Computed values

the reaction Ru(cod)(CO)3* → Ru(cyclo[CCH2CH2CHCHCH2CH2CH])(CO)3* + H* on Ru(0001) precovered with 7.5 CO per nm², 1.59 nm² cell, cod: 1,5-cyclooctadiene
functional: harmonic transition-state theory on r2SCAN+rVV10//rev-vdW-DF2
remark: the same calculation in rev-vdW-DF2 missed its lab check on clean surfaces' barriers; a ligand is bound by another atom than usual; may be too fast, as any rise to the separated fragments isn't counted
log₁₀ of the forward rate constant kf (s⁻¹) at 200 °C: 8.4
log₁₀ of the forward rate constant kf (s⁻¹) at 300 °C: 9.1
log₁₀ of the forward rate constant kf (s⁻¹) at 400 °C: 9.6

the reaction Ir(CH2CHCH2)3* + O* → Ir(CH2CHCH2)2(CH2CCH2)* + OH* on Ir(211) precovered with 7.7 O per nm², 1.82 nm² cell
functional: harmonic transition-state theory on r2SCAN+rVV10//rev-vdW-DF2
remark: the same calculation in rev-vdW-DF2 missed its lab check on clean surfaces' barriers; the surface itself rearranges; the layer rearranges into a higher form than its reference, and a lower one may exist; may be too fast, as any rise to the separated fragments isn't counted
common logarithm of the rate constant of the forward reaction in s⁻¹ per site, at 200 °C and unit coverages: 9.6
common logarithm of the rate constant of the forward reaction in s⁻¹ per site, at 300 °C and unit coverages: 9.8
common logarithm of the rate constant of the forward reaction in s⁻¹ per site, at 400 °C and unit coverages: 10.0

adsorbed acetylacetonate decomposing to CH3C(O)CC(CH3)O* + H* on an Co/Si-terminated CoSi2(110) slab, acac: acetylacetonate
functional: harmonic transition-state theory on optB88-vdW//rev-vdW-DF2
remark: the same calculation in rev-vdW-DF2 missed its lab check on barriers
log₁₀ of the forward rate constant kf (s⁻¹) at 200 °C: 7.9
log₁₀ of the forward rate constant kf (s⁻¹) at 300 °C: 8.9
log₁₀ of the forward rate constant kf (s⁻¹) at 400 °C: 9.7

reaction Rh(MeCp)(chd)* + O* → Rh(chd)* + cyclo[C(CH3)(O)CHCHCHCH]* on Rh(211) precovered with 7.9 O per nm², 1.78 nm² cell, chd: 1,3-cyclohexadiene
functional: harmonic transition-state theory on RPBE//rev-vdW-DF2
remark: the layer rearranges into a higher form than its reference, and a lower one may exist; an adsorbate's ring lies on the surface, and has nearly left its metal; the barrier may be too high, as the path starts above the reactants' lowest state; the barrier may be too low, as DFT didn't follow the whole path; DFT didn't follow the whole path; may be too fast, as any rise to the separated fragments isn't counted
common logarithm of the rate constant of the forward reaction in s⁻¹ per site, at 200 °C and unit coverages: -11.9
common logarithm of the rate constant of the forward reaction in s⁻¹ per site, at 300 °C and unit coverages: -7.6
common logarithm of the rate constant of the forward reaction in s⁻¹ per site, at 400 °C and unit coverages: -4.7

AlH(CH3)2* → AlH(CH3)* + CH3* over NiAl(110) terminated by Al and Ni, iPr-amd precoverage 1.2 nm⁻², 1.64 nm² cell, iPr-amd: N,N'-diisopropylacetamidinate
functional: harmonic transition-state theory on RPBE//rev-vdW-DF2
log₁₀ of the forward rate constant kf (s⁻¹) at 200 °C: 5.7
log₁₀ of the forward rate constant kf (s⁻¹) at 300 °C: 6.8
log₁₀ of the forward rate constant kf (s⁻¹) at 400 °C: 7.6
log10 of the backward rate constant in site⁻¹ s⁻¹ at 300 °C and unit coverages: 9.5
decadic logarithm of the reactive sticking coefficient at 300 °C in the absence of blocking by the layer: -5.9

reaction Al(CH3CH(CH2)CH3)(Cp)* → Al(CH3CH(CH2)CH3)* + (Cp)* on Al/Cu-terminated θ-CuAl2(101)
functional: harmonic transition-state theory on rev-vdW-DF2
remark: this method missed its lab check on barriers
log₁₀ of the forward rate constant kf (s⁻¹) at 200 °C: 10.1
log₁₀ of the forward rate constant kf (s⁻¹) at 300 °C: 10.6
log₁₀ of the forward rate constant kf (s⁻¹) at 400 °C: 10.9
log10 of the backward rate constant in site⁻¹ s⁻¹ at 300 °C and unit coverages: 9.3

transfer of one hydrogen atom from AlH(CH3)2* to the surface, leaving Al(CH3)2*, on Al/Ir-terminated IrAl(110) with Ir preadsorbed at an areal density of 15.6 nm⁻², 1.02 nm² cell
functional: harmonic transition-state theory on r2SCAN+rVV10//rev-vdW-DF2
remark: the same calculation in rev-vdW-DF2 missed its lab check on clean surfaces' barriers; a bond is so stretched that an adsorbate may be little more than its pieces; a pose with a barely broken bond is lower; an adsorbed state may be short-lived; it may split as it lands
log₁₀ of the forward rate constant kf (s⁻¹) at 200 °C: 8.2
log₁₀ of the forward rate constant kf (s⁻¹) at 300 °C: 9.1
log₁₀ of the forward rate constant kf (s⁻¹) at 400 °C: 9.8

Hf(NH2)F4* dissociation to Hf(NH2)F3* + F* on the HfN(100) surface exposing both Hf and N
functional: harmonic transition-state theory on RPBE//rev-vdW-DF2
log₁₀ of the forward rate constant kf (s⁻¹) at 200 °C: -1.5
log₁₀ of the forward rate constant kf (s⁻¹) at 300 °C: 1.0
log₁₀ of the forward rate constant kf (s⁻¹) at 400 °C: 2.7
log10 of the backward rate constant in site⁻¹ s⁻¹ at 300 °C and unit coverages: 5.7

Ni(CH2CHCH2)2* → Ni(CH2CHCH2)* + CH2CHCH2* on the Ni/Si-terminated NiSi(010) surface (b < a < c)
functional: harmonic transition-state theory on RPBE//rev-vdW-DF2
log₁₀ of the forward rate constant kf (s⁻¹) at 200 °C: 10.9
log₁₀ of the forward rate constant kf (s⁻¹) at 300 °C: 11.5
log₁₀ of the forward rate constant kf (s⁻¹) at 400 °C: 11.9
log10 of the backward rate constant in site⁻¹ s⁻¹ at 300 °C and unit coverages: 1.7
base-10 logarithm of the reactive sticking coefficient at 300 °C: 0.0

reaction CNH* → NH* + C* on Al/Cu-terminated η2-CuAl(001) (axes b < c < a)
functional: harmonic transition-state theory on r2SCAN+rVV10//rev-vdW-DF2
remark: the same calculation in rev-vdW-DF2 missed its lab check on barriers; the surface itself rearranges
log₁₀ of the forward rate constant kf (s⁻¹) at 200 °C: -0.3
log₁₀ of the forward rate constant kf (s⁻¹) at 300 °C: 2.0
log₁₀ of the forward rate constant kf (s⁻¹) at 400 °C: 3.7
log10 of the backward rate constant in site⁻¹ s⁻¹ at 300 °C and unit coverages: 0.7

elementary step CH4* → CH3* + H* on CoAl(110) (Al/Co termination, Al(CH3) precoverage 6.6 nm⁻²), 0.91 nm² cell
functional: harmonic transition-state theory on r2SCAN+rVV10//rev-vdW-DF2
remark: the same calculation in rev-vdW-DF2 missed its lab check on clean surfaces' barriers; the barrier may be too high, as the path starts above the reactants' lowest state; the slab's lower magnetic state isn't used
log₁₀ of the forward rate constant kf (s⁻¹) at 200 °C: -0.1
log₁₀ of the forward rate constant kf (s⁻¹) at 300 °C: 1.7
log₁₀ of the forward rate constant kf (s⁻¹) at 400 °C: 3.0
decadic logarithm of the reactive sticking coefficient at 300 °C in the absence of blocking by the layer: -10.0

the reaction Ti(N(CH3)2)3(Cp)* → Ti(N(CH3)2)3* + (Cp)* on Si-terminated C54-TiSi2(111) precovered with 17.6 Ti per nm², 1.82 nm² cell
functional: harmonic transition-state theory on RPBE//rev-vdW-DF2
remark: the program warned about an electronic state; an adsorbed state may be short-lived; may be too fast, as any rise to the separated fragments isn't counted
log₁₀ of the forward rate constant kf (s⁻¹) at 200 °C: 12.8
log₁₀ of the forward rate constant kf (s⁻¹) at 300 °C: 12.9
log₁₀ of the forward rate constant kf (s⁻¹) at 400 °C: 12.9

the reaction Al(CH3)2Cl2* → Al(CH3)Cl2* + CH3* on Al/Ru-terminated RuAl(110)
functional: harmonic transition-state theory on r2SCAN+rVV10//rev-vdW-DF2
remark: the same calculation in rev-vdW-DF2 missed its lab check on barriers; a bond is so stretched that an adsorbate may be little more than its pieces; the slab's lower magnetic state isn't used; further bonds break past the saddle
log₁₀ of the forward rate constant kf (s⁻¹) at 200 °C: 12.0
log₁₀ of the forward rate constant kf (s⁻¹) at 300 °C: 12.1
log₁₀ of the forward rate constant kf (s⁻¹) at 400 °C: 12.1

*BH2 → *BH + *H over Pt(111)
functional: harmonic transition-state theory on RPBE//rev-vdW-DF2
remark: no saddle was found on the path
log₁₀ of the forward rate constant kf (s⁻¹) at 200 °C: 13.0
log₁₀ of the forward rate constant kf (s⁻¹) at 300 °C: 13.1
log₁₀ of the forward rate constant kf (s⁻¹) at 400 °C: 13.1
log10 of the backward rate constant in site⁻¹ s⁻¹ at 300 °C and unit coverages: 5.7

reaction Ni(CH2CHCH2)(Cp)* → Ni(CH2CHCH2)* + (Cp)* on Ni-terminated δ-Ni2Si(100) (axes b < a < c)
functional: harmonic transition-state theory on r2SCAN+rVV10//rev-vdW-DF2
remark: the same calculation in rev-vdW-DF2 missed its lab check on barriers; an adsorbate's ring lies on the surface, and has nearly left its metal; the saddle has no imaginary mode on a rigid slab
log₁₀ of the forward rate constant kf (s⁻¹) at 200 °C: 11.0
log₁₀ of the forward rate constant kf (s⁻¹) at 300 °C: 11.4
log₁₀ of the forward rate constant kf (s⁻¹) at 400 °C: 11.7

surface reaction MoO2Br2_ads → MoOBr2_ads + O_ads on Mo(321) with 12.6 × 10¹⁴ cm⁻² of preadsorbed NH, 1.11 nm² cell
functional: harmonic transition-state theory on r2SCAN+rVV10//rev-vdW-DF2
remark: the same calculation in rev-vdW-DF2 missed its lab check on clean surfaces' barriers; it may split as it lands; a ligand has nearly left the adsorbed molecule; the barrier may be far too high, as the top wasn't joined to the reactant; no saddle, as the path falls straight to the products; may be too fast, as any rise to the separated fragments isn't counted
log₁₀ of the forward rate constant kf (s⁻¹) at 200 °C: 4.1
log₁₀ of the forward rate constant kf (s⁻¹) at 300 °C: 5.5
log₁₀ of the forward rate constant kf (s⁻¹) at 400 °C: 6.5